Simulation summary

compound	symmetry	system	theory	remark	result	expt.
monoclinic Zn₂Cd₂S₃Se	Cm, no. 8	-	optB88-vdW	-	hole eff. mass (directional harmonic avg.) 0.323 m₀; mixing energy relative to Zn₄S₃Se and Cd₄S₃Se in the Cm structure 26.86 meV per atom	-
triclinic In₂GaAlSe₃S₃	P1, no. 1	-	PET-OMat-S (machine-learned potential)	-	volume per atom 22.4 Å³/atom	-
Na3VO4	I-42m	(100) surface, 10.0 Å film	PBE	-	computed direct band gap 2.599 eV	-
MgZn2-type ZrRe₂	-	neutral missing Zr atom (v_Zr), Zr-rich environment, 36 atoms per supercell	PET-MAD-S 1.6 (machine-learned potential)	-	formation enthalpy 3.83 eV	-
monoclinic Sn₂Ge₃SeTe₄	Cm, no. 8	-	PET-OMAD-S (machine-learned potential)	-	E_form -0.19 eV/atom	-
beta-Si₃N₄	-	(0001)-oriented surface, t_film = 7.2 Å	PBE+D3	-	ionization potential 5.72 eV	-
tetragonal Fe₂B	I4/mcm, no. 140	-	revPBE	-	magnetic moment per atom 1.09 Bohr magnetons per atom	saturation moment per atom = 1.28 μB (Al2Cu type, bulk magnetic measurements)
tetragonal Zr₂CN	P4/mmm, no. 123	(110)-oriented surface, t_film = 7.0 Å	AM05	-	DOS within ~0.2 eV of EF 0.286 states/eV per atom	-
monoclinic B₅N₂P₂As	Cm, no. 8	neutral missing B atom (v_B) (site 2 of 5), 40-site supercell, all Δμ = 0 relative to the elemental phases	PBE	-	formation enthalpy 1.06 eV	-
tetragonal Ti₃C₂F	P4̄m2, no. 115	N dopant on a C site (N_C), with 12.5% nitrogen	r2SCAN	-	DOS within ~0.4 eV of EF 0.644 states/eV per atom	-
trigonal Hf₂TaNbN₄	P3m1, no. 156	neutral missing Hf atom (v_Hf) (site 2 of 2), 32 atoms/cell	BLYP	-	DOS within ~0.4 eV of EF 0.308 states/eV per atom	-
MgRuSn4	I4/mcm	neutral Mg vacancy, 24-atom cell, from the pure elements	PBE	doubtful	formation enthalpy 0.70 eV	-
orthorhombic tridymite (SiO₂)	C222₁, no. 20	-	LDA	-	computed band gap 5.24 eV	SiO2 (quartz, P3121): band gap = 9.0 eV (approximate)
monoclinic VMoCo₂Ni₂	C2, no. 5	-	revPBE	-	DOS within ~0.4 eV of EF 1.214 states/eV per atom; mixing energy relative to VMoNi₄ and VMoCo₄ in the C2/m structure 16.16 meV per atom	-
monoclinic Bi₄Se₃Te₃	Cm, no. 8	neutral missing Se atom (v_Se) (site 1 of 3), 30-site supercell, all Δμ = 0 relative to the elemental phases	r²SCAN+D3(BJ)	-	formation enthalpy 2.35 eV	-
orthorhombic Nb₂O₅	Pmmn, no. 59	(010)-oriented surface, t_film = 12.9 Å	PBEsol	-	computed direct band gap 2.251 eV	bulk Nb2O5 (orthorhombic, Pbam): band gap = 3.5 eV